Simulation summary

crystal & symmetry & case & method & remark & result \\
\hline
C2H8MgN2O4S2 & P21/c & at 8 GPa & HSE06+D3 & - & volume 9.2 Å³ per atom \\
MnFe₂PdNi₂ & Pmmm, #47 & - & DFT-r2SCAN & not the ground state & density of states within about 0.2 eV of the Fermi level 0.588 states/eV per atom; spin polarisation near the Fermi level -54.66 %; largest spin moment on one atom 3.509 μB \\